At the LAK level, InAgSeTe [R3m] shows a density of electronic states g(E) within roughly 0.2 eV on either side of the Fermi level of 0.232 states/eV per atom.
According to GGA-PBEsol, CoCeSb2 [P4/nmm] (+1.6% biaxial strain parallel to (110), zero out-of-plane strain) has a density of electronic states g(E) within roughly 0.2 eV on either side of the Fermi level of 1.101 states/eV per atom, a spin polarisation near the Fermi level of -18.62 %, a largest local magnetic moment (spin contribution) of 1.038 μ_B, an E_strain of 6.325 meV per atom and a half-trace of the in-plane stress tensor (compression negative) of 2.927 GPa.
According to SCAN, ordered In0.5Ga0.5Sb [P4/mmm] (under uniaxial strain of +3% in the [110] direction) has a density of electronic states g(E) within roughly 0.2 eV on either side of the Fermi level of 0.570 states/eV per atom and a ⟨vF⟩ of 8.947 10⁵ m/s.
According to GGA-PBEsol, BaCaBi [P4/nmm] has a density of electronic states g(E) within roughly 0.2 eV on either side of the Fermi level of 1.747 states/eV per atom, a VRH shear modulus G of 9.38 GPa, a Young's modulus (Voigt–Reuss–Hill average) of 25.20 GPa, a C11 of 42.43 GPa, a C12 of 18.91 GPa and a C13 of 17.16 GPa.
According to GGA-PBEsol, Au3Ag2MgSc [C2] has a density of electronic states g(E) within roughly 0.2 eV on either side of the Fermi level of 0.441 states/eV per atom, a VRH shear modulus G of 29.24 GPa, a Young's modulus (Voigt–Reuss–Hill average) of 80.91 GPa, a VRH Poisson's ratio of 0.384, a longitudinal acoustic velocity (polycrystalline average) of 3.662 km/s and a polycrystalline transverse sound velocity of 1.591 km/s.
At the HSE12 level, TaBaO2 [C2/m] shows a density of electronic states g(E) within roughly 0.2 eV on either side of the Fermi level of 0.466 states/eV per atom and a ⟨vF⟩ of 4.632 10⁵ m/s.
At the BLYP level, Ti2Rh [I4/mmm] (+1.5% uniaxial strain along [001]) shows a density of electronic states g(E) within roughly 0.2 eV on either side of the Fermi level of 0.500 states/eV per atom and a ⟨vF⟩ of 4.012 10⁵ m/s.
At the OFR2 level, Mg3La3Pt2Pd [P-62m] shows a density of electronic states g(E) within roughly 0.2 eV on either side of the Fermi level of 0.763 states/eV per atom.
According to LAK, In2LiF6 [P321] has a density of electronic states g(E) within roughly 0.2 eV on either side of the Fermi level of 0.133 states/eV per atom.
According to HSE, PtKH3 [P63/mmc] (using the KPdH3 cell parameters) (remark: doubtful) has a density of electronic states g(E) within roughly 0.2 eV on either side of the Fermi level of 0.070 states/eV per atom.
At the GGA-PBEsol level, ordered Ga0.6In0.4 [R-3m] shows a density of electronic states g(E) within roughly 0.2 eV on either side of the Fermi level of 0.391 states/eV per atom, a C11 of 63.98 GPa, a C12 of 46.18 GPa, a C13 of 43.44 GPa, a C33 of 41.88 GPa and a C44 of 14.38 GPa.
At the GGA-PBEsol level, InScTi6N2 [P4/mmm] (remark: doubtful: the average over energy may be far from the value at the Fermi level itself, and can even change the other way) shows a density of electronic states g(E) within roughly 0.2 eV on either side of the Fermi level of 0.916 states/eV per atom.